Simulation summary

| Crystal | Symmetry | Method | Result |
|---|---|---|---|
| Sr3Pd2Al | P21/c | r2SCAN | nearest-neighbour Pd–Al distance 2.50 Å; nearest-neighbour Sr–Pd distance 3.06 Å |
| Nb4CuC2S | P-6m2 | r2SCAN | nearest-neighbour Nb–C distance 2.16 Å; nearest-neighbour Nb–S distance 2.57 Å; nearest-neighbour Nb–Cu distance 2.74 Å |